[rev-vdW-DF2] HfH(NH2)Cl2* → HfHCl2* + NH2* on Hf/N-terminated HfN(100): Hf–N distance in the transition state, breaking bond = 3.24 Å, magnitude of the imaginary frequency at the transition state in the rigid-slab approximation = 133 cm⁻¹, Bader charge on the adsorbate in the transition state (net) = -1.17 e, ZPE correction to the forward barrier = -0.02 eV